r2SCAN gives tetragonal La1 Ru1 Sc1 Si2 [#119] an Im ε_inter at ħω = 3 eV of 16 and an Im ε_inter at ħω = 5 eV of 7.5.
r2SCAN predicts that monoclinic Mo1 Ru2 V8 [#12] has an Im ε_inter at ħω = 0.5 eV of 90, an Im ε_inter at ħω = 0.75 eV of 57, an Im ε_inter at ħω = 1 eV of 47, an Im ε_inter at ħω = 1.25 eV of 42, an Im ε_inter at ħω = 1.5 eV of 35 and an Im ε_inter at ħω = 2 eV of 33.
r2SCAN predicts that orthorhombic Fe3 Pt1 [#47] has an Im ε_inter at ħω = 0.5 eV of 54, an Im ε_inter at ħω = 0.75 eV of 38, an Im ε_inter at ħω = 1 eV of 27, an Im ε_inter at ħω = 1.25 eV of 25, an Im ε_inter at ħω = 1.5 eV of 24 and an Im ε_inter at ħω = 2 eV of 22.
r2SCAN gives monoclinic Au4 Y2 Zn1 [#12] an Im ε_inter at ħω = 3 eV of 13 and an Im ε_inter at ħω = 5 eV of 6.6.
r2SCAN predicts that SrIr3Ga4 [P4/mmm] has an Im ε_inter at ħω = 3 eV of 12 and an Im ε_inter at ħω = 5 eV of 5.9.
r2SCAN predicts that RuPd2Al3 [P4/mmm] has an Im ε_inter at ħω = 3 eV of 6.4 and an Im ε_inter at ħω = 5 eV of 6.4.
r2SCAN predicts that Sc8P3OS3 [R-3m] has an Im ε_inter at ħω = 0.5 eV of 48, an Im ε_inter at ħω = 0.75 eV of 40, an Im ε_inter at ħω = 1 eV of 22, an Im ε_inter at ħω = 1.25 eV of 15, an Im ε_inter at ħω = 1.5 eV of 9.2 and an Im ε_inter at ħω = 2 eV of 6.1.
r2SCAN predicts that tetragonal Ca1 Hf1 Ir2 Ti1 [#119] has an Im ε_inter at ħω = 0.5 eV of 47, an Im ε_inter at ħω = 0.75 eV of 28, an Im ε_inter at ħω = 1 eV of 19, an Im ε_inter at ħω = 1.25 eV of 15, an Im ε_inter at ħω = 1.5 eV of 15 and an Im ε_inter at ħω = 2 eV of 15.